DFT results

| Compound | System | Functional | Remark | Final translational energy E_f of scattered Ar [eV] | Scattered Ar energy normalized to its incident energy [%] |
|---|---|---|---|---|---|
| graphite(0001) | one impact of a neutral 5 eV Ar atom, incident at 60° from the normal, on a line that passes 1.80 Å from C at the top and 0.95 Å from C at the top, slab at 0 K | r2SCAN molecular dynamics | not checked against measurements; the total energy wasn't well conserved; the error in the total energy is over a tenth of the energy lost; one trajectory, not a mean | 3.82 | 76.3 |